Computed values

| Formula | Case | Method | Remark | Adsorption energy (negative if bound) [eV] |
|---|---|---|---|---|
| CF4 adsorbed on Si(111), with one CH3 on each top Si atom | coverage 0.87 per nm², intact | r2SCAN+rVV10 | not checked against measurements | -0.16 |
| O2 adsorbed on Ru(0001) precovered with 1.9 (EtCp) per nm² | 1.59 nm² cell | rev-vdW-DF2 | this method missed its lab check on clean surfaces; an adsorbed state may be short-lived | -2.55 |